Simulation summary

With ωB97X-D3(BJ), we obtain for gaseous Pd(MeCp)(allyl)⁺ (doublet, cation of: (allyl)(methylcyclopentadienyl)palladium) a net atomic charge of palladium in the Hirshfeld scheme of 0.70 e, a net charge on the methylcyclopentadienyl ligand from Hirshfeld population analysis of 0.20 e, an allyl Hirshfeld charge of 0.10 e, a Hirshfeld spin population on the Pd atom of 0.29, a methylcyclopentadienyl Hirshfeld spin population of 0.67 and a sum of Hirshfeld atomic spin populations over the allyl ligand of 0.04.